Calculated properties

With r²SCAN+rVV10, we obtain for BiMgS2Cl (space group Pnma) a ΔHf of -1.25 eV per atom.

With GGA-PBE, we obtain for ZrPH (space group P6_3/mmc) a magnetic moment of 0.00 Bohr magnetons per atom.

With GGA-PBE, we obtain for MoIrSi (space group Pnma) a crystal density of 12.21 g/cm³, an E_hull (compound itself excluded from the hull) of -17 meV per atom, a cohesive energy (E_coh) of 6.59 eV per atom and a N(EF) of 0.74 per eV per atom.

With r²SCAN+rVV10, we obtain for BaAuTeF (space group Cmme) a magnetic moment of 0.00 Bohr magnetons per atom.